First-principles data

RuRh in No. 164 | r²SCAN | ε1 at 633 nm: -7.8 | ε2 at 633 nm: 50
Y₃AuAl₂ in No. 123 | r²SCAN | ε1 at 633 nm: -0.11 | ε2 at 633 nm: 23
Sr₂Cu₆P₅ in No. 139 | r²SCAN | ε1 at 633 nm: 10 | ε2 at 633 nm: 12
Ca₈Cu₂In in No. 12 | r²SCAN | ε1 at 633 nm: -7.8 | ε2 at 633 nm: 9.3
Ni₃IrTe₈ in No. 12 | r2SCAN+rVV10 | ε1 at 633 nm: -6.5 | ε2 at 633 nm: 21
La₃IrAu in No. 63 | r²SCAN | ε1 at 633 nm: -8.4 | ε2 at 633 nm: 13
ScZrNS in No. 160 | r²SCAN | ε1 at 633 nm: 0.80 | ε2 at 633 nm: 14
CoGe2 in Fm-3m | r²SCAN | ε1 at 633 nm: 3.6 | ε2 at 633 nm: 15